| Formula | Symmetry | Case | Theory | Remark | Result |
|---|---|---|---|---|---|
| borophosphosilicate glass with three B and two P to 14 Si (modelled as Si28B6P4O75) | - | reaction Si-O + CH3OH → Si-OCH3 + H-O of one molecule with one Si-O bond, at one 1.61 Å bond picked as typical, with the attacked Si bonded to 4 O, and the leaving O to 2 Si at an angle of 137° to the bond | r2SCAN+rVV10 | barely checked against measurements; the glass is a bond-switching model; probably about 0.2 eV too low, to judge by coupled cluster on molecules; the highest of 2 saddles | transition-state energy relative to the gas-phase molecule and pristine glass 1.67 eV; activation barrier ΔE‡ referenced to the molecule's most stable precursor state at the bond 1.59 eV |
| α-cristobalite SiO2(101) surface with 4.9 single silanol groups/nm² | - | reaction O-SiMe2Cl* + H2O → O-SiMe2(OH)* + HCl (co-reactant's ligand exchange; following O-H* + SiMe2Cl2 → O-SiMe2Cl* + HCl; the grafted Si is bonded to one O of the surface), simulation cell of area 1.63 nm² | r2SCAN+rVV10 | charges from the smooth valence density | QTAIM charge on the reacting Si atom at the transition state 2.93 e; QTAIM charge on the reacting Cl atom at the transition state -0.74 e |
| shorted capacitor of tetragonal (P42/nmc) Hf0.5Zr0.5O2 (100) between RuAl(110) electrodes | - | 8 cation planes thick, ordered alloy, clamped to the polar phase's lattice, pseudocubic indices, fourfold axis in the plane along the polar phase's long axis, CsCl-type RuAl strained to fit the film, abrupt single-domain model | PBEsol on r2SCAN+rVV10 geometries | not checked against measurements | magnitude of the film's internal electric field along the surface normal 0.1 MV/cm |
| cyclo[CH2CH2CH2CHCHCH] adsorbed on Pt(111) | - | - | rev-vdW-DF2 | - | total net Bader charge summed over the adsorbate atoms 0.14 e; adsorbate-induced work function change, one adsorbate per 1.29 nm² -0.94 eV; largest harmonic frequency of the adsorbed species 2974 cm-1 |
| bare (111)-oriented aluminum surface | - | ordered monolayer of the phosphonic acid C2H7O3P (R-PO(OH)2 → RPO3H* + ½ H2, R = ethyl), grafting density 4.15 molecules/nm², 2 per simulation cell | optB88-vdW on rev-vdW-DF2 geometries | not checked against measurements; noisy by about 0.05 eV | substrate work function before coating 4.21 eV |
| bilayer of BiTeI (Te-Bi-I from the bottom) midway between AbC AcB and AbC BaC stacking | - | stacking sequence read from the bottom up, capital letters denote anions | rev-vdW-DF2 | not checked against measurements | electrostatic potential step Δφ across the slab (vacuum above minus below) -772.3 mV |
| aqueous AlCl2(H2O)-AsH2 + OH⁻ reaction (Al–As cleavage, AlAs cluster model) | - | 3 more waters included explicitly, 1 mol dm⁻³ etchant, proceeds by hydrolysis | ωB97M-V/SMD//B3LYP-D4 | this method missed its lab check; the change with temperature is unreliable; the metal has fewer neighbors than in many solids, so may react far more easily than its film; the metal may hold too few waters; ωB97M-V's barriers on metals are below measured ones | largest free energy barrier at 80 °C measured from the reactants or any preceding minimum 36.3 kJ/mol; base-10 logarithm of the per-bond Eyring rate in s⁻¹ at 80 °C and an etchant concentration of 1 mol L⁻¹ 7.5 |
| monoclinic ZrO2 | P21/c | As on O's site, on the O site with 3 Zr neighbours at a mean 2.09 Å, net spin 1 μB at charge +6 and 0 μB at charge +5, in a metastable form at charge +5 | DD-r2SCAN | it has rearranged away from the named sites; one charge is never the lowest (negative U); an unsure charge correction | ΔQ in the one-dimensional configuration coordinate diagram (+6/+5) 3.74 amu^½ Å; peak atomic displacement for the +6/+5 charge-state pair 0.38 Å |
| transition state of the gas-phase protolysis TaH2Cp2Cl + HCl → TaHCp2Cl2 + H2 | - | on the S = 0 spin surface | ωB97X-D3(BJ) | - | bond-breaking Ta···H distance 2.03 Å; Ta-H Mayer bond order (breaking bond) 0.32; bond-breaking H···Cl distance 1.83 Å; H-Cl Mayer bond order (breaking bond) 0.20; r_Ta–Cl (forming bond) 3.02 Å; Ta–Cl Mayer bond order (forming bond) 0.47 |
| dissociation of adsorbed SiHCl3 into adsorbed SiCl3 and H on the I-covered, Si-terminated NbSi2(10-12) surface (5.2 I nm⁻²) | - | A = 1.53 nm² | optB88-vdW//rev-vdW-DF2 | the same calculation in rev-vdW-DF2 missed its lab check on clean surfaces' barriers; the clean surface's value is doubtful; it binds differently on the clean surface | change in transition-state energy from the clean surface, with both energies relative to the gas 0.60 eV |
| bare (111)-oriented rhodium surface | - | Co atom (in C5H5Co; bonded to 5 C, and to 3 Rh of the surface) of the adsorbed product of the step Co(C5H5)(CO)* → Co(C5H5)* + CO* (earlier: CoCp(CO)2 dissociates at its bond to CO), coverage 1.01 × 10¹⁴ cm⁻² | RPBE ΔSCF on r2SCAN+rVV10 geometries | its lab check passed, but had no case like this; may be in another magnetic state; its calibration, in a metal, may not carry over; the product may have lower forms; less sure for a transition metal in a compound | E_B(Co 2p3/2) (E_F = 0, calibrated to one experimental line) 778.32 eV |
| gallium zinc oxide (amorphous, 5 Ga per 1 Zn) | - | O atom (bonded to 1 Ga and 2 Zn; 3.90 Å from the defect) at interstitial H (charge +1; as a hydroxyl; nearest metals Ga at 2.4 Å, Ga at 2.5 Å, Ga at 2.5 Å, Zn at 3.0 Å and Ga at 3.1 Å) | HSE06 on r2SCAN geometries | such values missed their lab check; a learned potential made the glass | NQCC C_Q for ¹⁷O 5.11 MHz |
| indium gallium oxide (amorphous, 1 In per 1 Ga) | - | Ga atom (bonded to 5 O; to 4 O without the defect; 2.67 Å from the defect) at interstitial H (charge +1; as a hydroxyl; nearest metals Ga at 2.5 Å, In at 2.6 Å, Ga at 2.6 Å, Ga at 2.7 Å and In at 2.8 Å) | r2SCAN meta-GGA | such values missed their lab check; a learned potential made the glass; includes a lasting rearrangement of the glass | ⁷¹Ga QCC (C_Q) 28.3 MHz; quadrupolar asymmetry parameter η_Q 0.54 |
| indium zinc oxide (amorphous, 1 In per 1 Zn) | - | In atom (with a share of the trapped electrons; neighbours O at 2.08, 2.14, 2.31 and 2.39 Å; nearest metal Zn at 2.51 Å; 3.5 Å from the defect) at interstitial H (charge -1; as a hydroxyl; nearest metals Zn at 2.5 Å, In at 2.6 Å, In at 2.8 Å, Zn at 2.8 Å and In at 3.5 Å) | r2SCAN meta-GGA | such values missed their lab check, which had only other elements; a learned potential made the glass; it may ionize in a larger cell; metals trap two of the electrons, and in HSE06 such forms are almost never as stable as charge +1; includes a lasting rearrangement of the glass | ¹¹⁵In nuclear quadrupole coupling constant (C_Q) -379 MHz; quadrupolar asymmetry parameter η_Q 0.24 |
| cubic HfN | Fm-3m | substrate-free layer, 1.17 nm thick, parallel to the (111) plane, thickness 9 atomic layers, two Hf-terminated surfaces, T = 300 K, I ∥ [1-21] | PBEsol on rescaled r2SCAN geometries | not checked against measurements; functionals differ widely on its moments; another spin state competes | width-normalized ballistic conductance at ΔE_F = -0.2 eV 11.6 G₀/nm; width-normalized ballistic conductance at ΔE_F = -0.1 eV 13.1 G₀/nm; width-normalized ballistic conductance at ΔE_F = +0.1 eV 12.7 G₀/nm; width-normalized ballistic conductance at ΔE_F = +0.2 eV 11.4 G₀/nm |
| As-substituted diamond (Fd-3m, As/(As+C) = 3.12%, As content 5.5×10²¹ cm⁻³) | - | neutral dopants on a regular lattice, r2SCAN cell of the dopant-free crystal, SOC off | r2SCAN meta-GGA | the same calculation in HSE06 missed its lab check | electron Drude effective mass 0.492 m_0; unscreened free-carrier plasma energy 3.94 eV |
| w-ZnO with 8.33% Y and 4.17% compensating vacancies on the cation sublattice | - | cell relaxed to zero stress, single Zn42Y4O48 SQS, all units switched together via the layered hexagonal phase | HSE06 on r2SCAN+rVV10 geometries | - | calculated energy band gap (at the transition state) 2.68 eV |
| alpha-Al2O3 | - | Fe_i defect, overall spin moment 3 μB when the defect charge is +1, 2 μB when it is 0 | HISS | such values missed their lab check | vertical transition energy for radiative electron capture, initial charge state +1 0.52 eV; vertical optical ionization energy, electron to the conduction band, initial charge state 0 3.13 eV; photon energy of vertical emission on hole capture at charge 0, if radiative 6.32 eV; vertical optical ionization energy, hole to the valence band, initial charge state +1 8.92 eV |
| an N vacancy with added O near the interface of Si3N4 on Si(001) | - | 0.3 Å into the amorphous Si3N4 from interface 1 | TASK | one site in one model; one charge is only metastable; the defect moves or rebonds away from this site; includes a wider rearrangement of the stack; its depth differs with its charge; the same calculation in HSE06 missed its lab check | ε(+1/0) − E_VBM, Si 1.46 eV |
| one F atom replacing one O atom in amorphous In-Ga-Zn oxide (In:Ga:Zn atomic ratio 2:1:1) | - | O site originally coordinated by Zn (1.94 Å) and three In (2.12, 2.14 and 2.19 Å) | HSE06 (relaxed in HSE06) | a learned potential made the glass; not checked against measurements; one site in one model | Fermi level, counted upwards from the conduction band minimum, at which the ion takes two electrons and parts into a neutral O vacancy and a distant ion (charge +1) 0.61 eV |
| Cu | Fm-3m | cleavage through a sheet of Bi on Cu sites in the (111) plane, 9.04 Bi per nm² or 1 per 2 primitive cells of the plane, neutral cell, cut between atomic planes 2.06 Å apart | r2SCAN meta-GGA | this method missed its lab check; the guests by themselves already part the crystal | segregation energy per Bi atom from the bulk to the relaxed fracture surface (negative for an embrittler) -1.51 eV; relative change in relaxed work of separation with respect to the pure crystal -69.6 % |
| monoclinic Ga2O3 | - | Mo_Ga defect, defect charge +1, spin quantum number 1, Ga lattice site coordinated to 6 O, ⟨d⟩ = 2.00 Å, point symmetry approx. C1 | r2SCAN on HSE06 geometries | - | total spin-up minus spin-down population of the Ga atoms 0.07 electrons; total spin-up minus spin-down population of the Mo atoms 1.60 electrons; total spin-up minus spin-down population of the O atoms 0.34 electrons |
| tetragonal P42/nmc HfO2 with Gd substituting 6.25% of the cation sites and charge-compensating vacancies on 1.56% of the O sites | - | epitaxially strained to the (001) plane of the polar phase at 0% biaxial strain, in its own lowest-energy orientation, single Hf30Gd2O63 SQS | DFT-LDA | not checked against measurements; the tetragonal cell is distorted, and is tetragonal only on average; 4f levels left out | calculated energy band gap (counting any defect levels) 4.11 eV |
| the gas-phase oxidative addition Rh(hfac)(CO) + CH3CH2I → Rh(C2H5)(hfac)I(CO) | - | hfac: hexafluoroacetylacetonate | PW6B95-D3(BJ)//ωB97X-D3(BJ) | the same calculation in ωB97M-V missed its lab check on activation energies; backside and radical paths weren't searched | singlet TS enthalpy relative to isolated reactants (T = 298 K) -47.9 kJ/mol |